Calculations on cubic MgTaNi2 (Fm-3m) with BEEF-vdW yield a N(E) within ~0.2 eV of EF of 0.902 states/eV per atom, a ⟨vF⟩ of 3.086 10⁵ m/s, a Voigt–Reuss–Hill shear modulus of 61.69 GPa, an E_Hill of 163.0 GPa, an elastic modulus C11 of 208.2 GPa and an elastic modulus C12 of 123.8 GPa.
With LDA, we obtain for Y3RuZn2 (P4/mmm) a N(E) within ~0.2 eV of EF of 0.814 states/eV per atom.
With WC, we obtain for trigonal Ta3VW2C3 (P3m1) a N(E) within ~0.2 eV of EF of 0.412 states/eV per atom.
Calculations on L12 AgCu3 (Pm-3m) (on the lattice of PdCu3) with mBEEF yield a N(E) within ~0.2 eV of EF of 0.315 states/eV per atom.